Computed values

Crystal	Space group	Theory	Volume [Å³/atom]
AgZnInTe3	Cm	r²SCAN	32.1
Y2Sc6Sb3As5	Imm2	r²SCAN	23.6
VCr3Pt12	Im-3m	r²SCAN	14.8
tetragonal Fe4 Hf5 Mn1	P4/mmm, #123	MACE-MPA-0 (machine-learned potential)	15.5
rhombohedral Al7 P4 Sb3	R3, #146	revTPSS	23.9
monoclinic Hg2 Mg3 Se3 Te2	Cm, #8	r²SCAN	30.1
rhombohedral Al1 Ba2 P1 Pt6	R-3m, #166	PBEsol	20.7
Cd3Pb5Sn2Se4Te6	C2	PBEsol	29.1
monoclinic Br2 I1 Rb1	C2/m, #12	PBEsol	36.6
orthorhombic Ag2 Cd1 Ge1 S2 Se2	Fmm2, #42	PBEsol	23.9
Au4GeSb3	Pm-3m	r²SCAN	22.4
monoclinic Cd1 Hg1 Mg1 S4 Zn1	Pm, #6	HSE06	23.4